DFT results

| compound | space group | case | method | density of states within about 0.4 eV of the Fermi level [states/eV per atom] |
|---|---|---|---|---|
| YScAsSe | R3m | neutral Y vacancy, 52-atom cell | HISS | 0.352 |